[DFT-r2SCAN] Mg on Ga's site with added H near the interface of Al2O3 on GaN(0001), interface 1 (Al2O3 on Ga-polar GaN(0001)), 6.2 Å into the GaN (remark: one site in one model; shallow levels aren't counted): stable charge across the gap of GaN = 0.00 e